Calculated properties

Crystal	System	Theory	Remark	Net Ir growth per cycle (100 °C) [atoms/nm²]	Net Ir growth per cycle (200 °C) [atoms/nm²]
Ir(acac)(CO)2/SiH(CH3)3 thermal ALD process for Ir on Ir(111)	doses: 10 Pa for 2 s then 100 Pa for 10 s, with 5 s purges, acac: acetylacetonate	a mean-field microkinetic model on r²SCAN+rVV10//rev-vdW-DF2 (worse than guessing on published processes)	this model missed its lab check; the model has no sink for the precursor's carbon, so any that stays limits growth; no growth of Ir, with solid C favoured; that may be false, as this functional puts deposition too far uphill	0.00	0.00